Computed values

At the scalar-relativistic LDA level, the scandium–rhenium neutral-atom pair in isolation (lowest state found, E(AB) − E(A) − E(B)) (remark: not checked against measurements; lacks spin-orbit coupling, which matters here) shows an interaction energy (1 Å apart) of 126.1 eV, an interaction energy (1.1 Å apart) of 74.73 eV, an interaction energy (1.2 Å apart) of 43.30 eV, an interaction energy (1.3 Å apart) of 23.72 eV, an interaction energy (1.4 Å apart) of 11.67 eV and an interaction energy (1.5 Å apart) of 4.521 eV.
At the scalar-relativistic Hartree-Fock level, an isolated pair of neutral Sb atoms (lowest electronic state found, relative to the separate atoms) (remark: not checked against measurements) shows an interaction energy (0.35 Å apart) of 9533.5 eV, an interaction energy (0.4 Å apart) of 6669.7 eV, an interaction energy (0.45 Å apart) of 4855.5 eV, an interaction energy (0.5 Å apart) of 3611.4 eV, an interaction energy (0.6 Å apart) of 2054.6 eV and an interaction energy (0.7 Å apart) of 1208.9 eV.
At the scalar-relativistic MP2 level, an isolated pair of neutral Br and Ba atoms (lowest electronic state found, relative to the separate atoms) (remark: not checked against measurements) shows an interaction energy (1 Å apart) of 249.2 eV, an interaction energy (1.1 Å apart) of 171.6 eV, an interaction energy (1.2 Å apart) of 119.3 eV, an interaction energy (1.3 Å apart) of 83.33 eV, an interaction energy (1.5 Å apart) of 40.57 eV and an interaction energy (1.6 Å apart) of 27.78 eV.
According to scalar-relativistic PBE0, the phosphorus–niobium neutral-atom pair in isolation (lowest state found, E(AB) − E(A) − E(B)) (remark: not checked against measurements) has an interaction energy (0.5 Å apart) of 1172.1 eV, an interaction energy (0.6 Å apart) of 665.1 eV, an interaction energy (0.7 Å apart) of 410.4 eV, an interaction energy (0.8 Å apart) of 264.7 eV, an interaction energy (0.9 Å apart) of 171.5 eV and an interaction energy (1 Å apart) of 110.1 eV.
At the scalar-relativistic r2SCAN level, the tin–mercury neutral-atom pair in isolation (lowest state found, E(AB) − E(A) − E(B)) (remark: not checked against measurements) shows an interaction energy (2.6 Å apart) of -0.528 eV.
According to scalar-relativistic LDA, the fluorine–zirconium neutral-atom pair in isolation (lowest state found, E(AB) − E(A) − E(B)) (remark: not checked against measurements) has an interaction energy (0.45 Å apart) of 990.3 eV, an interaction energy (0.5 Å apart) of 738.4 eV, an interaction energy (0.6 Å apart) of 419.5 eV, an interaction energy (0.7 Å apart) of 235.9 eV, an interaction energy (0.8 Å apart) of 132.6 eV and an interaction energy (0.9 Å apart) of 75.57 eV.
According to scalar-relativistic Hartree-Fock, the neon–silicon neutral-atom pair in isolation (lowest state found, E(AB) − E(A) − E(B)) (remark: not checked against measurements) has an interaction energy (0.1 Å apart) of 10484.2 eV, an interaction energy (0.125 Å apart) of 7368.2 eV, an interaction energy (0.15 Å apart) of 5451.9 eV, an interaction energy (0.2 Å apart) of 3263.1 eV, an interaction energy (0.25 Å apart) of 2073.4 eV and an interaction energy (0.3 Å apart) of 1372.5 eV.
According to scalar-relativistic MP2, the niobium–thallium neutral-atom pair in isolation (lowest state found, E(AB) − E(A) − E(B)) (remark: not checked against measurements; less sure, as one determinant describes the pair poorly) has an interaction energy (0.35 Å apart) of 11105.1 eV.